At the GGA-PBE level, CaGa2As2 [R-3m] shows a calculated E_gap of 0.0 eV. At the LDA level, HfZrCN [R3m] (using the HfTaCN cell parameters) shows a mean nearest-neighbour (NN) spacing of 2.218 Å and an average nearest-neighbor distance at the 6-coordinate Zr site of 2.242 Å. Experiment gives Fe3Sn (P63/mmc) an ordered moment of 2.27 μB (D0_19, for Fe, 77 K). According to GGA-PBE, D019 Fe3Sn [P63/mmc] has a mean density of states in a window of roughly ±0.2 eV centred on EF of 0.629 states/eV per atom, a near-EF spin polarization of -3.70 % and a max. atomic spin moment ms of 2.344 μB. According to LDA, Ni3Cu5 [P2/m] (remark: doubtful) has a mean density of states in a window of roughly ±0.2 eV centred on EF of 0.848 states/eV per atom.